Calculated properties

Compound; Space group; Case; Functional; Remark; Result
Si(111) with a full monolayer of Cl, one bound to each top Si atom; -; "F atom (bonded to Si of the surface; F-surface Si 1.57 Å; one of 2 alike) of reacted ClF3 (split into Cl (on Si), 2 × F (on Si) and Cl2FSi (with Cl2Si from the slab, with no bond to the surface)), coverage 0.87 × 10¹⁴ cm⁻²"; r2SCAN ΔSCF on r2SCAN+rVV10 geometries; "not checked against measurements; other products may be lower"; "EB(F 1s) minus mean EB of the 3 F bonded to Cl in gaseous ClF3 -0.53 eV; initial-state contribution to the F 1s core-level shift relative to F bonded to Cl in gaseous ClF3, a mean over 3 such atoms -0.34 eV; final-state component of the F 1s core-level shift (CLS) vs. F bonded to Cl in gas-phase ClF3, mean of 3 such atoms -0.19 eV"
Ta self-diffusion along the Σ3 (111)[1-10] symmetric tilt grain boundary in bcc Ta; -; -; PBEsol; the same calculation in r2SCAN missed its lab check; Ta vacancy formation energy 0.52 eV
hydroxylated (-111) surface of monoclinic HfO2 with 2.3 terminal OH/nm² and 2.3 bridging OH/nm²; -; "gain peak (mostly the symmetric C-H stretch of CH3 bonded to In; the higher in wavenumber of 2 such) in the infrared difference spectrum (after less before, reacting groups only, field normal to the surface, 20 cm-1 line width) of the step O-H* + InMe3 → O-InMe2* + CH4, computational cell 1.3 nm² in area"; r2SCAN+rVV10; "not checked against measurements; noisy force constants; the product may have lower forms"; increase in IIR per cell, reported as one line of the same peak amplitude 4.4 km/mol
amorphous Y2Si2O7; -; one H2O molecule, at one cell's lowest site, centred 2.35 Å from the nearest atom of the undisturbed glass, closest contact H to O 1.63 Å; rev-vdW-DF2 on r2SCAN+rVV10 geometries; "not checked against measurements; a learned potential made the glass; for the intact gas, which may also react with the glass"; solution energy E_sol (gas-phase reference, negative = bound) -0.86 eV
Bi3SbTe6; No. 166; Br incorporated on the Te sublattice, ordered alloy, 3a site coordinated by 6 Bi at an average distance of 3.26 Å, under the growth conditions most favorable for this defect, Δμ_Br = -1.08 eV and Δμ_Te = -0.22 eV relative to the elemental phases; r2SCAN+rVV10 with HSE06 band edges; not checked against measurements; "E_form at the VBM (q = +1) -0.10 eV; formation energy with the Fermi level at midgap 0.25 eV"
lone Zr adatom at a square-microfaceted A step on Ag(111); -; -; r2SCAN+rVV10; "the adatom is metastable, as it's lower once it enters or rearranges the surface; functionals disagree on its spin"; energy change on moving from the terrace to the foot of the step -0.874 eV
amorphous mixed oxide of indium, gallium and zinc in the atomic proportions 5:1:6; -; "O atom (bonded to 4 In; to 3 In without the defect; 3.75 Å from the defect) at interstitial H (charge -1; as a hydroxyl; nearest metals In at 2.6 Å, In at 2.6 Å, In at 2.6 Å, Ga at 2.7 Å and Zn at 2.9 Å)"; r2SCAN; "not checked against measurements; a learned potential made the glass; it may ionize in a larger cell; metals trap two of the electrons, and in HSE06 such forms are almost never as stable as charge +1; includes a lasting rearrangement of the glass; without the cell's charged background, about 0.2 eV higher per unit of positive charge; with the core hole its sign may differ"; "O 1s binding energy shift in the initial-state approximation, relative to the O mean in the pristine film -0.43 eV; initial-state O 1s core-level shift (CLS) from the same atom's binding energy in the pristine structure 0.21 eV"
initially bare wurtzite ZnO(10-10) with 1.5 O/nm² each replaced by 2 Br; -; periodic surface cell, 1.34 nm² in area; RPBE//r2SCAN+rVV10; a rebuilt layer, which a real surface needn't reach; ΔE_vac vs. the unmodified surface (referenced to the potential deep in the slab) 0.08 eV
amorphous Ga-Zn oxide (Ga:Zn = 2:1); -; "O atom (bonded to 1 Ga and 3 Zn; 2.44 Å from the defect) at an O vacancy holding one H (charge +1; as H on metal; the missing O was bonded to 2 Ga and 1 Zn; nearest metals Ga at 1.7 Å, Zn at 2.0 Å, Ga at 2.5 Å, Zn at 2.9 Å and Ga at 3.1 Å)"; r2SCAN; "such values missed their lab check; a learned potential made the glass; includes a lasting rearrangement of the glass"; "C_Q (e²qQ/h) of ¹⁷O 3.44 MHz; EFG tensor asymmetry 0.66"
anatase TiO2(001) hydroxylated to 4.7 terminal OH groups/nm²; -; In atom (bonded to 3 C, and to O of the surface) of intact adsorbed InMe3, coverage 0.78 × 10¹⁴ cm⁻²; HSE06 ΔSCF on r2SCAN+rVV10 geometries; "not checked against measurements; the real surface's full reconstruction is left out"; In 3d5/2 core-level shift vs. In bonded to 3 C in gas-phase TMIn -1.39 eV
SiO2/Si(001) interface at a compressive biaxial strain of 1.5%; -; "added O atom (bonded to 2 Si at 1.61 to 1.62 Å with an angle of 157°; 4.1 Å into the amorphous SiO2 from the interface) at interstitial O (charge -1; spin moment 1 μB; 4.1 Å into the amorphous SiO2 from the interface) in a stack"; r2SCAN ΔSCF on HSE06 geometries; "atoms' shifts narrowly missed their lab check; one small model of the interface; the mean of any spin-split line; includes a wider rearrangement of the stack; atoms move off their sites; a lower structure may be missing; not converged with the cell's size"; O 1s core-electron binding energy shift (ΔCEBE), zeroed at the interior average of the amorphous SiO2 film without the defect -0.55 eV
HfF4(-111) slab; -; ligand transfer F* + SiCl2(CH3)2 → Cl* + SiFCl(CH3)2, which hands Cl to a top Hf atom (originally bonded to 6 F), periodic surface cell, 1.78 nm² in area; r2SCAN+rVV10; not checked against measurements; "ΔE_ads before reaction (negative if bound) -0.66 eV; energy of the separated products relative to the separated reactants -0.26 eV; energy of the adsorbed products relative to the separated reactants, before desorption -0.59 eV; desorption energy of the product molecule 0.33 eV"
adsorbate-free Ir (111) facet; -; "Ti atom (in C4H12N2Ti; bonded to 2 N, and to 3 Ir of the surface) of the adsorbed product of the step Ti(NMe2)3* → Ti(NMe2)2* + NMe2* (earlier: Ti(NMe2)4 dissociates at its bond to NMe2), coverage 0.98 × 10¹⁴ cm⁻²"; PBEsol ΔSCF on r2SCAN+rVV10 geometries; "its lab check passed, but had no case like this; its calibration, in a metal, may not carry over; the product may have lower forms; less sure for a transition metal in a compound"; Ti 2p3/2 BE (vs. EF, one-point calibration to experiment) 454.51 eV
hydroxylated α-cristobalite SiO2(101) (single silanols, 4.9 OH/nm²); -; reaction O-H* + ZrCp(NMe2)3 → O-Zr(NMe2)3* + CpH (first ligand exchange), simulation box cross-sectional area: 1.63 nm2; rev-vdW-DF2//r2SCAN+rVV10; "r2SCAN+rVV10 missed its lab check on barriers; a barrierless path may exist; a higher saddle may lie on the way; other bonds change too"; back-reaction barrier from the surface-bound products 1.30 eV
CH2CH* + O* -> C2H2* + OH* on Rh (100); -; -; harmonic transition-state theory on rev-vdW-DF2; "this method missed its lab check on barriers; a lower path, on which other bonds change too, may exist"; "log10 k_fwd (s⁻¹ per site, unit coverages) at 200 °C 1.0; log10 k_fwd (s⁻¹ per site, unit coverages) at 300 °C 3.1; log10 k_fwd (s⁻¹ per site, unit coverages) at 400 °C 4.6; 300 °C reverse rate constant per site at unit coverages, log10(k/s⁻¹) -1.8"
titanium monosilicide (TiSi); No. 62; vacancy-mediated Cu diffusion, Ti-site substitution plus Ti vacancy, b < c < a cell convention, element-rich limits at the elemental phases or spontaneous vacancy onset, ignoring other compounds; RPBE on r2SCAN geometries; "the same calculation in r2SCAN missed its lab check; diffusion in real samples may be far faster"; "activation energy for diffusion including vacancy formation in the titanium-rich limit 5.78 eV; activation energy for diffusion including vacancy formation in the silicon-rich limit 4.30 eV"
bare monoclinic ZrO2(-111); -; "Si atom (in SiH3; bonded to 3 H, and to O of the surface) of reacted SiH3Cl (split into SiH3 (on O) and Cl (on Zr)), coverage 0.75 per nm²"; PBEsol ΔSCF on r2SCAN+rVV10 geometries; "not checked against measurements; other products may be lower"; Si 2p3/2 CLS (reference: Si bonded to 3 H and Cl in SiH3Cl gas) -1.72 eV
indium zinc oxide (amorphous, 5 In per 1 Zn); -; "O atom (neighbours In at 2.06 Å (which has 4 O), In at 2.12 Å (5 O), In at 2.15 Å (6 O); 2.56 Å from the defect) at an O vacancy with one H 2.3 Å away (charge 0; as H on metal; the missing O was bonded to 3 In; the metals nearest to the vacant site are In at 1.9 Å, In at 2.1 Å, In at 2.2 Å, In at 2.9 Å and In at 3.3 Å)"; LAK on r2SCAN geometries; "not checked against measurements; a learned potential made the glass; it may ionize in a larger cell; this form is never the stable one in HSE06"; "¹⁷O isotropic hfcc -69.0 MHz; principal ¹⁷O hyperfine coupling constant of smallest magnitude -53.0 MHz; intermediate-magnitude principal component of the oxygen-17 hyperfine interaction -54.0 MHz; largest-magnitude principal component of the oxygen-17 hyperfine interaction -99.0 MHz"
Ti grain-boundary diffusion in the (11-21)[1-100] symmetric tilt GB of HCP Ru; -; -; r2SCAN; this method missed its lab check; E_seg relative to the most stable bulk Ru site (negative = bound) -0.43 eV
O vacancy near the interface of HfO2/SiO2 on Si(001) (model 2); -; located 3.1 Å into the amorphous HfO2 film from interface 3, the second SiO2/HfO2 interface, bonded to 3 Hf atoms; HSE06; "one site in one model; a nearby site is lower; a lower state of another sort isn't counted; includes a wider rearrangement of the stack; not converged with the cell's size; a lower structure may be missing; this method missed its lab check; includes rebonding"; mass-weighted distortion ΔQ (+2/+1) 38.6 amu^½ Å
gaseous Rh(NMe2); -; name: (dimethylamido)rhodium; binary-encounter-Bethe (BEB) theory on G0W0 levels//ωB97X-D3(BJ); not checked against measurements; "total electron-impact ionization cross section at the peak 18.0 Å²; electron energy at the ionization cross section maximum 70 eV"
4H-silicon carbide; -; native C interstitial next to an O interstitial defect, 4H polytype, charge -2, C1 symmetry, local vibrational mode: the 4th highest of 4 found about its light atoms, in a phonon gap; r2SCAN; its lab check passed, but had no case like this; "wave number within the harmonic approximation 661 cm⁻¹; harmonic frequency with ¹³C substituted for ¹²C at the defect C atom 659 cm⁻¹; harmonic vibrational frequency with ¹⁸O substituted for ¹⁶O at the defect O atom 660 cm⁻¹"
N on O's site in amorphous Ga-Zn oxide (Ga:Zn = 1:1); -; charge -1, as a nitride ion, with N bonded to Ga at 1.83 Å, Ga at 1.83 Å, Zn at 1.88 Å; r2SCAN; a learned potential made the glass; "highest harmonic vibrational frequency of the defect atoms (host fixed) 776 cm⁻¹; AIM charge q(N) of that atom -1.63 e"
a free-standing (100) film of 6 cation layers cut from polar orthorhombic (Pca21) Hf0.5Zr0.5O2; -; polar axis c, Hf and Zr in alternate planes, 1×2 cell, bare, doped with 1 Ta for Hf and 1 N for O per 51 Å² cell, dopants in the outermost cation layer at the face with the lower vacuum level before doping; r2SCAN+rVV10; "not checked against measurements; the doped film is only metastable; the k-mesh can miss a band edge"; "IP (face with the higher vacuum level prior to doping) 7.58 eV; IE at the face with the lower vacuum level in the undoped film 7.14 eV; χ, face with the higher vacuum level pre-doping 4.14 eV; electron affinity at the face with the lower pre-doping vacuum level 3.70 eV; calculated band-gap energy (counting any surface states) 3.5 eV"
Ge dangling bond back-bonded to three Ge atoms near the HfO2/Ge(001) interface; -; 0.6 Å into the Ge from interface 1, the upper (001) face of Ge against HfO2, total charge +1, reaction: Ge-H → bare Ge + H in a nearby bond; HISS; "one path at one site in one model; a route with other bond changes is lower; an end point may not be fully relaxed; may include a change elsewhere in the stack; more than one step, with one saddle converged; not checked against measurements"; ETS (ref. neutral passivated site + h⁺ at the Ge VBM) 2.06 eV
gallium aluminum phosphide (GaAl3P4); No. 215; Bi incorporated on the Al sublattice, ordered alloy; r2SCAN; -; "number of singly occupied orbitals in the +2 charge state 0.0; number of singly occupied orbitals in the +1 charge state 1; number of singly occupied orbitals in the 0 charge state 0.0; local magnetic moment on the Bi atom in charge state +1, within its PAW sphere 0.00 Bohr magnetons"
the reactant complex of the gas-phase protolysis RhCl3 + CH3C(O)OH → Rh(CH3C(O)O)Cl2 + HCl; -; singlet; ωB97X-D3(BJ); a ground state's spin is unsure; ΔS(298 K, 1 bar) relative to separated reactants -170.8 J/(mol K)
a Si vacancy with 4 N in place of 4 C beside it near the interface of SiO2 on the polar faces of 4H-SiC; -; 3.2 Å into the 4H-SiC from interface 1, the Si face, (0001), of 4H-SiC against SiO2; r2SCAN; "one site in one model; shallow levels aren't counted"; energetically favored charge state across the whole 4H-SiC bandgap 0.00 e
α-aluminum oxide; No. 167; Ta interstitial defect, charge +1, spin 1, about S6 symmetry, nucleus: Ta with 6 O at 2.15 Å and 2 Al at 2.30 Å, part of the defect and with the most spin; HSE06; "transition-metal guests' couplings missed their lab check; much of the isotropic part may be the PAW potential's error; the PAW potential made test molecules' isotropic parts too large; the orbital term is left out, and may be large; the isotropic part lacks core polarization; in a test radical the isotropic part was over 25% off the all-electron value"; isotropic part a_iso of the ¹⁸¹Ta hyperfine tensor -511 MHz
R3m-structured InGaZnO4 with 7.7×10²⁰ Br atoms per cubic centimeter in place of 1.56% of its O atoms; -; crystal with Ga and Zn in separate layers, periodic array of neutral dopants, site beside 1 Ga and 3 Zn, at the undoped r2SCAN lattice; r2SCAN; not checked against measurements; "mean lattice strain Δa/a on cell relaxation 0.482 %; relative c-axis expansion expected on cell optimization 0.989 %; fractional change in lattice spacing normal to c if the supercell were relaxed 0.228 %; linear lattice strain per unit dopant concentration 6.28 Å³; calculated bandgap variation arising from impurity-induced lattice strain alone -0.069 eV"
bixbyite indium(III) oxide; -; Be incorporated on the In sublattice, Be displaced from the C2 In site on relaxation, q = +3, without phonon-carrier scattering, 1×10²⁰ defects/cm³; r2SCAN + T-matrix and Boltzmann transport; this method missed its lab check on dopants that give free carriers; "average inverse relaxation time for phonon-defect scattering at 0.5 THz (mass term only) 0.013 ns⁻¹; average inverse relaxation time for phonon-defect scattering at 1 THz (mass term only) 0.19 ns⁻¹; average inverse relaxation time for phonon-defect scattering at 1.5 THz (mass term only) 0.88 ns⁻¹; average inverse relaxation time for phonon-defect scattering at 2 THz (mass term only) 2.5 ns⁻¹; average inverse relaxation time for phonon-defect scattering at 3 THz (mass term only) 11 ns⁻¹; average inverse relaxation time for phonon-defect scattering at 4 THz (mass term only) 35 ns⁻¹"
2H-WS2:Se (P63/mmc, 6.25% S-site substitution, [Se] = 2.3×10²¹ cm⁻³); -; layered bulk crystal, periodic neutral dopants, pristine r2SCAN+rVV10 cell, no SOC; r2SCAN on r2SCAN+rVV10 geometries; not checked against measurements; "doping-induced valence band edge shift (aligned at the host cores) 0.001 eV; unfolded weight at the valence band edge Ev 100 %; selenium character of the valence band edge 1.5 %; ΔEC on doping (host-core aligned) -0.025 eV; Bloch spectral weight of the CB edge 99 %; fraction of the conduction band edge state on selenium 3.5 %"